First-principles data

Cs2Bi2O5 [P1], -0.75% uniaxial deformation along [100]
functional: PBEsol
calculated smallest direct gap: 1.464 eV

TiSi3C4 [Amm2], +2% biaxial strain parallel to (001)
functional: GLLB-SC
calculated smallest direct gap: 2.769 eV

Sr2CaTe3 [P-3m1]
functional: DD-RSH-CAM
calculated smallest direct gap: 3.625 eV

HfSnS4 [P3m1], -0.75% biaxial strain in the (0001) plane
functional: PBE0-1/3
calculated smallest direct gap: 3.832 eV